free-standing (101)-oriented anatase TiO2 film (I41/amd, 6 cation layers thick), 2×1 in-plane supercell, bare slab, 1 Ta replacing Ti plus 1 N replacing O in a 39 Å² cell, dopants in the topmost cation layer; PBEsol on r2SCAN+rVV10 geometries (remark: the same calculation in r2SCAN+rVV10 missed its lab check); Ta segregation energy relative to the central layer of the film, negative for favorable segregation -0.276 eV per Ta